First-principles data

Compound; Space group; System; Theory; Remark; Result
AuIRb2; R-3m, No. 166; 197Au Mössbauer resonance; r²SCAN+rVV10; -; "Au quadrupole splitting -0.14 mm/s; Vzz at the Au nucleus -1.32 ×10²¹ V/m²; Au-site field-gradient asymmetry parameter 0.00"
IrMoTe4; P1, No. 1; -; r²SCAN+rVV10; -; magnetization M 0.0 μB/atom
Sc2Ir3Si; R-3m; -; DFT (r2SCAN); -; "Vzz at the Ir nucleus 25.8 ×10²¹ V/m²; Ir-site field-gradient asymmetry parameter 0.99"
Al3Co4Si; P4/mmm, No. 123; -; r²SCAN with spin–orbit coupling; -; "Si orbital moment for magnetization along the c axis -0.003 Bohr magnetons; mL(Si) with spins along the a direction -0.002 Bohr magnetons"
α-OSn; -; Y-Y pair (Y_Sn–Y_Sn); hybrid DFT (HSE06); -; "metastable (2+/+) defect level below the bottom of the conduction band 0.20 eV; metastable (+/0) defect level below the bottom of the conduction band 0.34 eV"
OsO3F2; P21/c; -; r²SCAN+rVV10; -; "Vzz at the Os nucleus -37.2 ×10²¹ V/m²; Os-site field-gradient asymmetry parameter 0.38; abs(CQ) for Os 774 MHz; highest Os NQR frequency 396 MHz"
Ge–Te–Se glass (8 at.% Ge, 27 at.% Te and 65 at.% Se); -; -; r²SCAN+rVV10; -; ΔE_form 0.021 eV/atom
CaB5O7F3; Cmc21; at 600 K; DFT (r2SCAN); -; "frequency at which the normalised accumulated lattice thermal conductivity for 100 nm crystallites reaches 50% 95 cm⁻¹; frequency at which the normalised accumulated lattice thermal conductivity for 100 nm crystallites reaches 90% 720 cm⁻¹"
CCrTi; P-62m, No. 189; -; r²SCAN with spin–orbit coupling; -; mL(Cr) with spins along the a direction -0.006 Bohr magnetons
IrPdTa2; P4/mmm, No. 123; -; DFT (r2SCAN); -; "abs(CQ) for Ir 15.4 MHz; highest Ir NQR frequency 7.68 MHz"
Cu2HfTe3; C2/m, No. 12; -; GW (G0W0 from HSE06); -; calculated Eg 0.7 eV
B2CPt2Sr; I4/mmm, No. 139; -; DFT (r2SCAN); -; "Vzz at the B nucleus -1.73 ×10²¹ V/m²; abs(CQ) for B 1.70 MHz; highest B NQR frequency 0.849 MHz; Vzz at the C nucleus -2.28 ×10²¹ V/m²"
Ge4La2PtRh; Amm2, No. 38; -; DFT (r2SCAN); -; "Vzz at the Pt nucleus -6.74 ×10²¹ V/m²; Pt-site field-gradient asymmetry parameter 0.75"
Hf3N2O3; Cm, No. 8; N-on-O antisite defect, 2a site (0.17, 0, 0.87), most favorable growth conditions for the defect; r²SCAN with HSE06 band edges; further charges may be stable; "defect formation energy of the 0 charge state for EF at the valence band edge 1.84 eV; defect formation energy of the -1 charge state for EF at the valence band edge 2.33 eV"
GaO4Ru; P21/c, No. 14; neutral missing Ru atom, Ru-rich; DFT (r2SCAN); -; unrelaxed E_form 10.57 eV
Y2ScAuC; P4/mmm; -; DFT (r2SCAN); -; "Vzz at the Au nucleus 28.3 ×10²¹ V/m²; Au-site field-gradient asymmetry parameter 0.00; abs(CQ) for Au 375 MHz; highest Au NQR frequency 187 MHz"
GaIr2Mg3; Fd-3m, No. 227; -; DFT (r2SCAN); -; "Vzz at the Ir nucleus -16.7 ×10²¹ V/m²; Ir-site field-gradient asymmetry parameter 0.00"
CsNaHgCl4; P21/m; -; r²SCAN+rVV10; -; "Vzz at the Hg nucleus -21.1 ×10²¹ V/m²; Hg-site field-gradient asymmetry parameter 0.86; abs(CQ) for Hg 198 MHz; highest Hg NQR frequency 110 MHz"
monolayer SnS on W(110); -; -; r²SCAN+rVV10; the sheet didn't stay whole; interfacial spacing 1.892 Å
Ag2CuInS4; I-4, No. 82; -; DFT (r2SCAN); -; "root-mean-square displacement of Ag along one axis at 0 K 0.051 Å; root-mean-square displacement of Cu along one axis at 0 K 0.051 Å; root-mean-square displacement of In along one axis at 0 K 0.045 Å; root-mean-square displacement of S along one axis at 0 K 0.055 Å"
vertical SnSe/BiBrTe heterostructure of monolayers; -; -; r²SCAN+rVV10 with HSE06 band edges; unreliable, as it has next to no gap; Ec(SnSe) - Ec(BiBrTe) 1.414 eV
As4SnTe7; P-3m1, No. 164; electrons as charge carriers; HSE06 with spin–orbit coupling; -; "S (900 K, doping 1e+18 cm⁻³) -3 μV/K; S (900 K, doping 1e+19 cm⁻³) -34 μV/K; S (900 K, doping 1e+20 cm⁻³) -170 μV/K"
In8IrSc2; P4/mmm, No. 123; -; DFT (r2SCAN); -; "Vzz at the Ir nucleus 5.65 ×10²¹ V/m²; Ir-site field-gradient asymmetry parameter 0.00; abs(CQ) for Ir 112 MHz; highest Ir NQR frequency 55.8 MHz"
AlIr4MgSc2; P4/mmm, No. 123; 193Ir Mössbauer resonance; DFT (r2SCAN); -; "Ir quadrupole splitting -0.49 mm/s; Vzz at the Ir nucleus -2.94 ×10²¹ V/m²; Ir-site field-gradient asymmetry parameter 0.76"